| crystal | space group | method | magnetic moment [μB/atom] |
|---|---|---|---|
| marcasite-type OsP2 | - | r²SCAN | 0.0 |
| Ge3S5Se | P31m, #157 | r2SCAN+rVV10 | 0.0 |